Calculated properties

Calculations on Na₂PdCl₄ (space group P4/m) with PBEsol yield a density of 2.94 g/cm³.

With r2SCAN, we obtain for BaGe2 (space group Cmcm) a calculated bandgap energy of 0.00 eV. Experiment gives BaGe2 (orthorhombic, Pnma) a band gap of 1.0 eV.

With r²SCAN+rVV10, we obtain for Rb₂NaYI₆ (space group Fm-3m) a volume per atom of 43.9 Å3/atom.

With r²SCAN+rVV10, we obtain for Ag2ZnCl4 (space group I-42m) a formation energy per atom of -0.94 eV/atom.

With r2SCAN, we obtain for AlSnF₅ (space group Immm) a net magnetic moment μ of 0.00 μB/atom.

Calculations on half-Heusler TiCoAs (temperature: 300) with r2SCAN yield a fractional four-phonon contribution to the inverse lifetime of heat-carrying phonons at 300 K from Boltzmann transport theory at the r2SCAN level of 6 % and a phonon mean-free-path at a normalised accumulated thermal conductivity of 0.5 at 300 K (Peierls–Boltzmann equation, r²SCAN) of 53.0 nm.

With r2SCAN, we obtain for ThSnS (space group P4/nmm) a density of 8.50 g/cm³, a formation energy ΔEcp relative to the most competing phases of -55 meV atom⁻¹, a cohesive energy per atom of 5.56 eV/atom and a DOS(EF) of 0.34 per eV per atom.

With r2SCAN, we obtain for BaPtPH (space group P2₁3) a formation energy per atom of -0.83 eV/atom.